An In atom (neighbours O at 2.12, 2.12, 2.18, 2.19 and 2.23 Å; nearest metal Ga at 3.30 Å; 5.07 Å from the defect) at an O vacancy (charge +1; the missing O was bonded to 4 In; nearest metals In at 2.0 Å, In at 2.2 Å, In at 2.3 Å, In at 3.0 Å and Ga at 3.2 Å) in amorphous In-Ga oxide (In:Ga = 3:1) was studied in HSE06 on r2SCAN geometries (remark: a learned potential made the glass; it may ionize in a larger cell; this form is never the stable one in HSE06), where its net s spin on the atom (in its PAW sphere) equals 0.005 electrons, its net p spin on the atom (in its PAW sphere) equals 0.000 electrons and its net d spin on the atom (in its PAW sphere) equals 0.000 electrons.